Simulation summary

formula  space group  theory  reflectance (450 nm) [%]  reflectance (550 nm) [%]  reflectance (633 nm) [%]  reflectance (650 nm) [%]
hexagonal SrZn  P6_3/mmc  r²SCAN+rVV10  61  68  72  72